DFT results

Calculations on TaMoTiC3 [No. 156] with M11-L yield a theoretical bandgap of 0.00 eV. Calculations on Tl2CaI4 [No. 12] with HSEsol yield a theoretical bandgap of 3.58 eV. Calculations on MgPbSn2Se4 [P2/m] (+1.8% shear strain between [100] and [010]) with SG4 yield a theoretical bandgap of 0.00 eV. Calculations on CuCN [P6mm] with HSE06+D3 (remark: doubtful: two programs disagree under rev-vdW-DF2) yield a theoretical bandgap of 2.96 eV. Calculations on Sc4N2Te3 [Pnma] (-3% uniaxial strain along [100]) with PBEsol yield a theoretical bandgap of 0.94 eV. With GAM, we obtain for Ba2Ag4Sn3Pb [P-4m2] a theoretical bandgap of 0.00 eV. With TASK, we obtain for RaAgSF [P4/nmm] a theoretical bandgap of 2.51 eV. With SCAN, we obtain for InCd2CuS4 [No. 8] a theoretical bandgap of 0.19 eV. Calculations on Cl [I-43m] with rev-vdW-DF2 yield a theoretical bandgap of 1.37 eV. With AM05, we obtain for NaGaAsH [P63mc] a theoretical bandgap of 1.29 eV. Calculations on SrNaSb [No. 194] with HSE06 yield a theoretical bandgap of 0.26 eV. With HSE06, we obtain for ordered RbTa0.75Nb0.25O3 [No. 229] a theoretical bandgap of 3.20 eV.